Calculated properties

glassy La$_{0.62}$Hf$_{0.38}$O$_{1.449}$N$_{0.161}$ | r2SCAN+rVV10 (remark: a learned potential made the glass; this method failed its lab check; its conductivities tend to be low) | κAF(100 K): 0.421 W/(m·K) | κAF(150 K): 0.554 W/(m·K) | κAF(200 K): 0.645 W/(m·K) | κAF(250 K): 0.706 W/(m·K) | κAF(400 K): 0.796 W/(m·K) | κAF(500 K): 0.822 W/(m·K)
amorphous germanium-arsenic-selenium (18 at.% Ge, 28 at.% As and 54 at.% Se) | r²SCAN (remark: a learned potential made the glass) | static dielectric constant ε0: 10.313